Computed values

Within r2SCAN, LiSbS2 (Pnma) (at 3 GPa) is found to have a V/N of 21 Å³ per atom.
triclinic C14H14B2N2O12Pt (P-1, No. 2) (at 1.5 gigapascals) was studied in HSE06+D3(BJ), where its calculated VBM–CBM gap equals 2.8 eV.